Simulation summary

At the EAM (force field) level, tetragonal Ni3Fe (I4/mmm) (uniaxial strain ∥ [110]: +1.5%) shows an energy relative to the unstrained cell of 2.901 meV/atom and a uniaxial stress, positive in tension of 5.492 GPa. According to PBE+D3, trigonal copper gallium sulfide (P3m1) ((0001)-plane biaxial strain: -3%, cell clamped out of plane) has an energy relative to the unstrained cell of 20.50 meV/atom and a mean in-plane stress, positive in tension of -6.040 GPa. According to GFN1-xTB (tight binding), tetragonal Al2AsP (P-4m2) (uniaxial strain ∥ [110]: -0.5%) has an energy relative to the unstrained cell of 0.095 meV/atom and a uniaxial stress, positive in tension of -0.293 GPa. At the PBE level, luzonite-type In3GaAs4 (P-43m) ((001) plane strained biaxially by +1.5%) shows an energy relative to the unstrained cell of 2.757 meV/atom and a mean in-plane stress, positive in tension of 1.044 GPa. At the r²SCAN level, trigonal SnGe2Se3 (P-3m1) ((0001) plane strained biaxially by +3%) shows an energy relative to the unstrained cell of 12.88 meV/atom and a mean in-plane stress, positive in tension of 2.794 GPa. According to PBE, trigonal InGaAlSb3 (P3m1) (uniaxial strain ∥ [1-100]: +2%) has an energy relative to the unstrained cell of 2.207 meV/atom and a uniaxial stress, positive in tension of 1.218 GPa. According to PBE, tetragonal Mn6InGaC2 (P4/mmm) ((001) plane strained biaxially by -1.5%) (remark: doubtful) has an energy relative to the unstrained cell of 8.134 meV/atom. At the PET-OMat-S (machine-learned potential) level, trigonal MgCdSe2 (P3m1) ((11-20) plane strained biaxially by +0.75%) shows an energy relative to the unstrained cell of 0.664 meV/atom and a mean in-plane stress, positive in tension of 0.502 GPa. According to LDA+U, zinc-blende ZnO ((111) plane strained biaxially by -1.5%) has an energy relative to the unstrained cell of 4.802 meV/atom and a mean in-plane stress, positive in tension of -4.488 GPa. At the r²SCAN level, cubic Mn3Ga (Pm-3n) (uniaxial strain ∥ [111]: -0.5%) (remark: doubtful) shows an energy relative to the unstrained cell of 0.197 meV/atom and a uniaxial stress, positive in tension of -0.710 GPa. At the LDA level, trigonal GeSi3C4 (P3m1) ((0001) plane strained biaxially by -1.5%) shows an energy relative to the unstrained cell of 9.186 meV/atom and a mean in-plane stress, positive in tension of -9.437 GPa. According to PET-MAD-S 1.6 (machine-learned potential), trigonal NaAgCl2 (P-3m1) ((0001)-plane biaxial strain: -2.25%, cell clamped out of plane) has an energy relative to the unstrained cell of 5.458 meV/atom and a mean in-plane stress, positive in tension of -1.869 GPa. At the rigid-ion Morse (force field) level, rutile tin dioxide (P42/mnm) ((110) plane strained biaxially by +1.2%) shows an energy relative to the unstrained cell of 5.352 meV/atom and a mean in-plane stress, positive in tension of 5.814 GPa. According to CHGNet 0.3.0 (machine-learned potential), NbWTi2O8 (Immm) (+1.5% uniaxial strain along [100]) has an energy relative to the unstrained cell of 1.167 meV/atom and a uniaxial stress, positive in tension of 2.204 GPa. According to AM05, ReO3-type tungsten(VI) oxide ((001) plane strained biaxially by +1%) has an energy relative to the unstrained cell of 5.390 meV/atom and a mean in-plane stress, positive in tension of 6.526 GPa. According to PBE, rhombohedral ScInN2 (R-3m) ((0001) plane strained biaxially by -1%) has an energy relative to the unstrained cell of 3.255 meV/atom and a mean in-plane stress, positive in tension of -4.303 GPa. According to PET-OMat-S (machine-learned potential), WIn2B2 (Imm2) (+3.38% shear strain between [100] and [010]) has an energy relative to the unstrained cell of 0.987 meV/atom and a shear stress of 0.662 GPa. At the MACE-MPA-0 (machine-learned potential) level, LiNbO3-type ZnSnO3 (R3c) (-1% uniaxial strain along [11-20]) shows an energy relative to the unstrained cell of 0.748 meV/atom and a uniaxial stress, positive in tension of -2.036 GPa. According to SevenNet-0 (machine-learned potential), orthorhombic zinc germanium nitride (Pna21) ((010) plane strained biaxially by +1.2%) has an energy relative to the unstrained cell of 3.079 meV/atom and a mean in-plane stress, positive in tension of 3.476 GPa. According to PBEsol, Ba2YNbO6 (Fm-3m) (+2% biaxial strain in the (111) plane) has an energy relative to the unstrained cell of 8.644 meV/atom and a mean in-plane stress, positive in tension of 4.782 GPa. At the GFN1-xTB (tight binding) level, InGa5N6 (Cm) (-2% biaxial strain in the (001) plane) shows an energy relative to the unstrained cell of 5.502 meV/atom and a mean in-plane stress, positive in tension of -3.316 GPa. At the MACE-MPA-0 (machine-learned potential) level, monoclinic In3Ga3N4Sb2 (Cm) ((100) plane strained biaxially by -1.5%) shows an energy relative to the unstrained cell of 2.293 meV/atom and a mean in-plane stress, positive in tension of -1.316 GPa. According to PBE, orthorhombic GeHfO4 (Cmmm) (uniaxial strain ∥ [001]: -1.6%) has an energy relative to the unstrained cell of 3.282 meV/atom and a uniaxial stress, positive in tension of -5.715 GPa. At the GFN1-xTB (tight binding) level, alpha-silicon nitride ((0001) plane strained biaxially by -0.8%) shows an energy relative to the unstrained cell of 1.619 meV/atom and a mean in-plane stress, positive in tension of -2.807 GPa. At the MACE-MPA-0 (machine-learned potential) level, PdSn (Pnma) (+1% biaxial strain in the (010) plane, other dimensions held) shows an energy relative to the unstrained cell of 2.018 meV/atom and a mean in-plane stress, positive in tension of 1.579 GPa. According to MACE-MPA-0+D3(BJ) (machine-learned potential), rhombohedral phosphorus triiodide (R-3) (uniaxial strain ∥ [1-100]: -1.5%) (remark: doubtful: this method may have relaxed the cell to another structure than the given one) has an energy relative to the unstrained cell of 0.974 meV/atom and a uniaxial stress, positive in tension of -0.643 GPa. At the PBEsol level, cubic rubidium fluorosilicate (uniaxial strain ∥ [001]: +0.5%) shows an energy relative to the unstrained cell of 0.176 meV/atom and a uniaxial stress, positive in tension of 0.128 GPa. At the LDA level, monoclinic Pb4SSeTe2 (P2/m) (+5.4% shear, axes [100] and [010]) shows an energy relative to the unstrained cell of 9.097 meV/atom and a shear stress of 1.873 GPa. According to SevenNet-0 (machine-learned potential), Ga7P5As2 (R3m) (+3% biaxial strain in the (10-10) plane) has an energy relative to the unstrained cell of 14.04 meV/atom and a mean in-plane stress, positive in tension of 3.433 GPa. At the PBE level, anti-CdCl2-type caesium oxide (R-3m) ((0001)-plane biaxial strain: -3.6%, cell clamped out of plane) shows an energy relative to the unstrained cell of 8.921 meV/atom and a mean in-plane stress, positive in tension of -1.145 GPa. At the MACE-MPA-0 (machine-learned potential) level, Cd3Ga2O6 (R3m) (+3% uniaxial strain along [11-20]) shows an energy relative to the unstrained cell of 1.344 meV/atom and a uniaxial stress, positive in tension of 0.950 GPa. At the RPBE+D3 level, tetragonal Cu2InGaSe4 (I-4) ((001) plane strained biaxially by +2%) shows an energy relative to the unstrained cell of 3.348 meV/atom and a mean in-plane stress, positive in tension of 1.139 GPa.